Simulation summary

crystal & space group & system & functional & remark & defect formation energy [eV] \\
\hline
In5Al3As6Sb2 & P1 & neutral Sb-on-In antisite (site 5 of 5), 32-atom cell, from the pure elements & r2SCAN meta-GGA & - & 2.15 \\
magnesium cadmium zinc telluride (MgCdZn$_{2}$Te$_{4}$) & No. 160 & neutral Cd on the Zn site (site 1 of 2), 32-atom cell, from the pure elements & r2SCAN meta-GGA & - & -0.04 \\
Zr-In compound Zr$_{7}$In & No. 225 & neutral Zr on the In site, 32-atom cell, In-rich & r2SCAN meta-GGA & - & 1.10 \\
Sc-Ir-Al compound Sc$_{2}$IrAl & No. 123 & neutral vacancy on the Al sublattice, 32-atom cell, from the pure elements & r2SCAN meta-GGA & - & 1.56 \\
scandium oxide (Sc$_{4}$O) & No. 221 & neutral vacancy on the Sc sublattice (14-fold site), 35-atom cell, O-rich & HSE06 hybrid DFT & doubtful: it includes the strain energy of another functional's geometry & -0.42 \\
Hg$_{4}$S$_{2}$SeTe & No. 25 & neutral S self-interstitial, 32-atom cell, from the pure elements & r2SCAN meta-GGA & - & 0.61 \\
Y5Ge3 & Fmmm & neutral Ge vacancy (9-fold site), 32-atom cell, Y-rich & r2SCAN meta-GGA & - & 0.86 \\
Ge$_{8}$Si$_{5}$C$_{3}$ & No. 8 & neutral vacancy on the Si sublattice (site 5 of 5), 48-atom cell, from the pure elements & r2SCAN meta-GGA & - & 2.41 \\
Ag-In compound Ag$_{7}$In$_{6}$ & No. 166 & neutral vacancy on the In sublattice (8-fold site), 26-atom cell, Ag-rich & BEEF-vdW & doubtful: it includes the strain energy of another functional's geometry & 0.07 \\
Nb15Ru & Pm-3m & neutral Nb vacancy (site 2 of 4), 32-atom cell, Nb-rich & HSE06 hybrid DFT & doubtful: it includes the strain energy of another functional's geometry & 2.26 \\
Rb$_{2}$MnCl$_{5}$Br & No. 107 & neutral vacancy on the Mn sublattice, 36-atom cell, from the pure elements & SCAN+rVV10 & doubtful: it includes the strain energy of another functional's geometry & 6.24 \\
RuAsP & No. 10 & neutral vacancy on the As sublattice, 24-atom cell, from the pure elements & r2SCAN meta-GGA & - & 3.27 \\